Simulation summary

With hybrid DFT (HSE06), we obtain for AgBiCl₆Cs (C2) a theoretical E_gap of 0.00 eV. With hybrid DFT (HSE06), we obtain for Cd₄HgSe₆Zn (P3m1) a theoretical widest gap in the density of states around E_F of 1.043 eV and a theoretical E_LUMO − E_HOMO of 1.043 eV. With DFT (r2SCAN), we obtain for the (110) surface of Rh5Cu (C2/m) (6.8 Å film) a work function φ of 4.55 eV. With DD-RSH-CAM, we obtain for Cs2GeF2Br4 (I4/mmm) a theoretical E_gap of 5.48 eV.